Computed values

r²SCAN+rVV10 predicts that paraelectric SbSI (+2.4% axial strain along [010] at fixed cross-section) has an effective mass of electrons of 0.37 mₑ.
DFT (r2SCAN) gives Na2AgBi3S6 (C2/m) (-1% biaxial strain in the (001) plane) an effective mass of electrons of 0.26 mₑ.
DFT-PBE gives Sc₅Al₂N₇ (#166) (+2% axial strain along [0001] at fixed cross-section) an effective mass of electrons of 0.31 mₑ.
TPSS predicts that GeSSe (#7) has an effective mass of electrons of 0.64 mₑ.
PBE+D4+SOC gives CdZnTe₂ (#115) an effective mass of electrons of 0.06 mₑ.
DFT (r2SCAN) predicts that BaHfO2S (P4/mmm) (on the lattice of PbHfO2S) has an effective mass of electrons of 0.41 mₑ.
DFT-PBEsol gives orthorhombic LaScO₃ (#62) (biaxially strained by -1% in the (001) plane) an effective mass of electrons of 1.19 mₑ.
DFT-PBEsol predicts that NaBS₂ (#14) (biaxially strained by +1.5% in the (001) plane) (remark: doubtful) has an effective mass of electrons of 1.04 mₑ.
rev-vdW-DF2 gives WMo3S8 (Imm2) (remark: doubtful) an effective mass of electrons of 0.60 mₑ.
DFT-PBEsol gives HfO₂ (#62) (at the lattice parameters of TiO₂) an effective mass of electrons of 0.54 mₑ.
DFT-PBEsol predicts that Sr2MgGe2O7 (P-421m) has an effective mass of electrons of 0.40 mₑ.
DFT (LDA) gives SrPbHfTiO₆ (#47) (under biaxial strain of +3% in the (001) plane, other dimensions fixed) an effective mass of electrons of 0.71 mₑ.